{"compound": "cubic diamond (carbon)", "system": "F at an interstitial site, charge -1, no free-carrier scattering, 1e20 defects/cm³", "method": "r2SCAN + T-matrix and Boltzmann transport", "remark": "this method missed its lab check on dopants that give free carriers; rough, as an atom is too loosely held to be harmonic", "average defect scattering rate of 4 THz phonons from the force-constant difference alone [ns⁻¹]": 1.3, "average defect scattering rate of 6 THz phonons from the force-constant difference alone [ns⁻¹]": 60, "average defect scattering rate of 8 THz phonons from the force-constant difference alone [ns⁻¹]": 170, "average defect scattering rate of 12 THz phonons from the force-constant difference alone [ns⁻¹]": 51, "average defect scattering rate of 16 THz phonons from the force-constant difference alone [ns⁻¹]": 92, "average defect scattering rate of 24 THz phonons from the force-constant difference alone [ns⁻¹]": 120}
{"compound": "zinc-blende gallium arsenide", "space_group": "F-43m", "system": "Co at an interstitial site, charge +1, 2 unpaired electrons, no free-carrier scattering, 1e20 defects/cm³", "method": "PBEsol (partly with r2SCAN force constants) + T-matrix and Boltzmann transport", "remark": "the same calculation in r2SCAN missed its lab check on dopants that give free carriers; the defect's scattering is probably a little low; leaves out scattering by the defect's spin or reorientation", "average defect scattering rate of 0.5 THz phonons from the force-constant difference alone [ns⁻¹]": 0.023, "average defect scattering rate of 1 THz phonons from the force-constant difference alone [ns⁻¹]": 0.56, "average defect scattering rate of 1.5 THz phonons from the force-constant difference alone [ns⁻¹]": 7.9, "average defect scattering rate of 2 THz phonons from the force-constant difference alone [ns⁻¹]": 46, "average defect scattering rate of 3 THz phonons from the force-constant difference alone [ns⁻¹]": 32, "average defect scattering rate of 4 THz phonons from the force-constant difference alone [ns⁻¹]": 10}
{"compound": "zinc-blende indium phosphide", "space_group": "F-43m", "system": "Cl at the P position, neutral, Cl relaxed off the site, like an interstitial beside a vacancy, 1e20 defects/cm³", "method": "HSE06 (partly with r2SCAN force constants) + T-matrix and Boltzmann transport", "remark": "the same calculation in r2SCAN missed its lab check; rough, as an atom is too loosely held to be harmonic", "average defect scattering rate of 0.5 THz phonons from the force-constant difference alone [ns⁻¹]": 0.94, "average defect scattering rate of 1 THz phonons from the force-constant difference alone [ns⁻¹]": 78, "average defect scattering rate of 1.5 THz phonons from the force-constant difference alone [ns⁻¹]": 150, "average defect scattering rate of 2 THz phonons from the force-constant difference alone [ns⁻¹]": 69, "average defect scattering rate of 3 THz phonons from the force-constant difference alone [ns⁻¹]": 65}
{"compound": "w-aluminum nitride", "system": "Ni at the Al position, charge -2, 1 unpaired electron, no free-carrier scattering, 1e20 defects/cm³", "method": "HSE06 (partly with r2SCAN force constants) + T-matrix and Boltzmann transport", "remark": "the same calculation in r2SCAN missed its lab check on dopants that give free carriers; the defect's scattering is probably a little low; leaves out scattering by the defect's spin or reorientation; rough, as an atom is too loosely held to be harmonic", "average defect scattering rate of 2 THz phonons from the force-constant difference alone [ns⁻¹]": 230, "average defect scattering rate of 3 THz phonons from the force-constant difference alone [ns⁻¹]": 6.2, "average defect scattering rate of 4 THz phonons from the force-constant difference alone [ns⁻¹]": 11, "average defect scattering rate of 6 THz phonons from the force-constant difference alone [ns⁻¹]": 100, "average defect scattering rate of 8 THz phonons from the force-constant difference alone [ns⁻¹]": 130, "average defect scattering rate of 12 THz phonons from the force-constant difference alone [ns⁻¹]": 150}